{"formula": "CaCo2O6", "sg": "P-31m", "case": "ε_[11-20] = +0.75%, uniaxial", "xc": "r²SCAN", "remark": "doubtful: the cells may differ in a second way, such as a distortion that only some of them made, so their differences needn't come from the stated change", "D(E) averaged from about 0.2 eV below to about 0.2 eV above EF [states/eV per atom]": 0.536, "strain energy per atom [meV per atom]": 0.133}
{"formula": "HfSn2S6", "sg": "R-3", "xc": "r2SCAN+rVV10", "remark": "doubtful: it includes the strain energy of another functional's geometry", "ΔEf [eV/atom]": -0.96}